First-principles data

ZrO2 [P42/nmc], interstitial Cr
functional: r2SCAN meta-GGA
remark: a lower state may be missing
unpaired electrons (charge 0): 0.0

gas-phase reaction HfCl2(OiPr)2 → HfCl(OiPr)2 + Cl
functional: a collision-limit estimate on ωB97M(2)//PBE0-D3(BJ)
remark: not checked against measurements
log10 of an upper bound on the high-pressure rate constant in s⁻¹ (200 °C): -39.9
log10 of an upper bound on the high-pressure rate constant in s⁻¹ (300 °C): -30.0
log10 of an upper bound on the high-pressure rate constant in s⁻¹ (400 °C): -23.0

hydroxylated monoclinic HfO2(001), with 7.6 bridging OH per nm², band of the skeletal bend at Hf bonded to three Cl and three O (mixed with the bend of OH bonded to three Hf; antisymmetric Hf-O stretch of O bonded to three Hf; one mode per cell) at the reacting site after the step O-H* + HfCl4 → O-HfCl3* + HCl, 1.1 nm² cell
functional: rev-vdW-DF2
remark: not checked against measurements; the product may have lower forms; less sure, as it couples to atoms that were held
infrared intensity (per cell, field normal to the surface): 9.0 km/mol

dissociation of adsorbed Al(N(CH3)2)F2 into adsorbed Al(N(CH3)2)F and F on Al/Ni-terminated NiAl(110)
functional: harmonic transition-state theory on r²SCAN+rVV10//rev-vdW-DF2
remark: the same calculation in rev-vdW-DF2 missed its lab check on barriers
log10 of the forward rate constant in s⁻¹ (200 °C): 3.7
log10 of the forward rate constant in s⁻¹ (300 °C): 5.4
log10 of the forward rate constant in s⁻¹ (400 °C): 6.6
log10 of the backward rate constant in s⁻¹ (300 °C, per site at unit coverages): 11.9
log10 of the reaction probability per collision from the gas (300 °C): 0.0

TiN(100) (clean surface), reaction MoO2Cl2 → MoO2Cl2* (between the inhibitors) at a full inhibitor layer of butylamine (bound by BuNH2 → C4H10N* + ½ H2; 5.6 per nm²), 1.78 nm² supercell
functional: optB88-vdW//r²SCAN+rVV10
remark: not checked against measurements
reaction energy (from the separated reactants to the adsorbed products): -2.72 eV

p(2×1)-O/Mo(110) (0.5 ML, threefold hollow), Cl atom (in BCl2; bonded to B) of reacted BCl3 (split into BCl2 (on Mo and O) and Cl (on Mo)), areal coverage of 0.89 per square nanometer
functional: PBEsol ΔSCF on r²SCAN+rVV10 geometries
remark: its lab check passed, but had no case like this; other products may be lower
core-level Cl 2p3/2 binding energy (from the Fermi level, calibrated to one measured line): 200.25 eV

amorphous Ga-Zn oxide (Ga:Zn = 1:1), Ga atom (neighbours O at 1.81, 1.87 and 1.92 Å; nearest metal Zn at 2.79 Å; 2.84 Å from the defect) with the most spin in its sphere at an O vacancy holding one H (charge 0; as H on metal; the missing O was bonded to 2 Ga and 1 Zn; nearest metals Zn at 1.8 Å, Ga at 1.9 Å, Zn at 2.5 Å, Ga at 2.8 Å and Ga at 3.3 Å)
functional: HSE06 on r²SCAN geometries
remark: not checked against measurements; a learned potential made the glass; this method's Ga and In couplings were 30 to 70% too small in two measured radicals; the isotropic part lacks core polarization; this form is never the stable one in HSE06
isotropic ⁶⁹Ga hyperfine coupling: 2787 MHz
principal ⁶⁹Ga hyperfine value (smallest in size): 2707 MHz
principal ⁶⁹Ga hyperfine value (middle in size): 2709 MHz
principal ⁶⁹Ga hyperfine value (largest in size): 2945 MHz

gas-phase adduct of CoCl2 with HI preceding protonolysis to CoClI and HCl, spin multiplicity 4
functional: PBE0-D3(BJ)//ωB97X-D3(BJ)
remark: not checked against measurements
enthalpy at 298 K relative to the separated reactants: -42.8 kJ/mol